First-principles data

trigonal yttrium oxide fluoride, substitutional B impurity at the Y site; HSE06 (remark: this charge state isn't settled); distance from the B atom to its nearest neighbour, O (charge 0): 1.51 Å; displacement of the B atom from the lattice site (charge 0): 1.00 Å; distance from the B atom to its nearest neighbour, O (charge -1): 1.38 Å; displacement of the B atom from the lattice site (charge -1): 1.21 Å